DFT results

- Hf-Mo-Ir compound HfMoIr6 (P4/mmm): DFT (r2SCAN) colour CIELAB (L*) 84, colour CIELAB (a*) -1, colour CIELAB (b*) 1, colour CIELAB (C*) 2
- Mn3FePd12 (P4/mmm): DFT (r2SCAN) field gradient Vzz (Fe) -0.39 ×10²¹ V/m², field gradient's asymmetry (Fe) 0.00
- silver scandium sulfide AgScS2 (P3m1): DFT (r2SCAN) nearest neighbours (Ag–S) 2.43 Å, nearest neighbours (Sc–S) 2.56 Å
- magnesium lead germanide Mg6Pb2Ge (Immm): r2SCAN shifted to the HSE06 gap refractive index at 589 nm (along a) 5.23, refractive index at 589 nm (along b) 5.17, refractive index at 589 nm (along c) 5.09
- Ca-La-Ni-Al compound Ca2LaNi4Al2 (C2/m): DFT (r2SCAN) volume 19.1 Å³/atom
- Ba5Pd2Ag (I4/mcm): DFT (r2SCAN) unscreened plasma energy of free electrons 1.76 eV, least unscreened plasma energy over polarisations 1.51 eV, lowest plasmon 7.27 eV, plasmonic quality −ε1/ε2 at 633 nm 0.55, sunlight absorbed by an opaque piece 45 %, daylight through a 10 nm film 45 %
- K3LiPu2S6 (C2/m): r2SCAN+rVV10 electrons per atom (filled shells, K 3p) 6.0, band centre from the valence band top (filled shells, K 3p) -13.21 eV, electrons per atom (filled shells, Pu 6d) 2.4, electrons per atom (filled shells, Pu 5f) 5.0, band centre from the valence band top (filled shells, Pu 5f) -1.32 eV, electrons per atom (filled shells, S 3p) 4.7
- Hf-Bi compound Hf2Bi (C2/m): DFT (r2SCAN) interband ε2 (3 eV) 20, interband ε2 (5 eV) 11
- Yb3InC (Pm-3m): DFT (r2SCAN) interband ε2 (0.5 eV) 76, interband ε2 (0.75 eV) 31, interband ε2 (1 eV) 12, interband ε2 (1.25 eV) 7.8, interband ε2 (1.5 eV) 7.4, interband ε2 (2 eV) 11
- C26H24N2O10S2Zn (P-1): r2SCAN+rVV10 electron density of states mass 11 m_e, effective density of conduction states at 300 K 9.5e+20 per cm³, distance to the next conduction band 0.09 eV, hole mass 6.9 m_e, hole density of states mass 5.4 m_e, effective density of valence states at 300 K 3.2e+20 per cm³
- Y-Sc-Au compound YSc2Au (Cmcm): DFT (r2SCAN) energy of formation -0.47 eV/atom
- radium strontium manganese oxide RaSrMn2O6 (P63/mmc): hybrid DFT (HSE06) theoretical least direct gap 3.48 eV, theoretical band gap with spin-orbit coupling 3.40 eV